compound, space group, case, functional, remark, result, observed
(001) Cs1 O2 Sb1 surface, "C2/c, no. 15", d_slab = 7.1 Å, LDA, doubtful: it includes the strain energy of another functional's geometry, γ_surf 0.39 J/m^2, -
(001) nickel surface, -, d_slab = 10.6 Å, LDA, -, electron spin polarization in an energy window around EF -82.14 %; largest single-site spin moment (m_max) 0.709 Bohr magnetons, -
InAlN2, P3m1, "neutral In vacancy (site 1 of 3), 36-atom cell", PBE, "doubtful: the moment doesn't fit the electron count, so bands are partly filled on this k-mesh", total magnetization of the cell 2.84 Bohr magnetons; largest single-site spin moment (m_max) 0.561 Bohr magnetons, -
(112̄0) Al1 As4 Ga3 surface, "P3m1, no. 156", d_slab = 10.0 Å, HSE06@PBE, -, calculated band gap Eg 1.93 eV, "Ga0.75Al0.25As (alloy, F-43m): band gap = 1.81 eV (film, 300 K, direct, reflectivity)"
Ca1 Cl4 Mg1, "C2/m, no. 12", -, PBE+D3(BJ), -, incompressibility 19 GPa, -
Al9 Ti2 W1, "P4/mmm, no. 123", "neutral Al vacancy (V_Al) (site 1 of 4), supercell of 24 atoms", PBEsol, -, average DOS within approximately ±0.4 eV of the Fermi level 0.562 states/eV per atom, -
(112̄0) Bi2 Sr1 Zr1 surface, "R3̄m, no. 166", d_slab = 8.6 Å, PBEsol, -, γ_surf 0.74 J/m^2, -
W3Mo2, C2/m, "(110) surface, 4.2 Å film", PBEsol, -, avg. NN distance rNN 2.469 Å; film thickness measured between the outermost atomic centers 2.932 Å; shortest interatomic distance 2.430 Å, -
Ge3 Sn1, "P3̄m1, no. 164", -, r2SCAN, -, calculated band gap Eg 0.00 eV, -
As1 In3 P1 Sb1, "P3m1, no. 156", -, PBEsol, doubtful, calculated energy gap between occupied and unoccupied states 0.000 eV, -
Na6 P1 S8 Sb1, "P4̄, no. 81", -, PBE, -, heat of formation -0.82 eV per atom, -
AgInCr4Se8, F-43m, "neutral Se vacancy (next to 3 Cr and 1 In), 28-atom cell, from the pure elements", PET-OMat-S (machine-learned potential), -, E_f 2.15 eV, -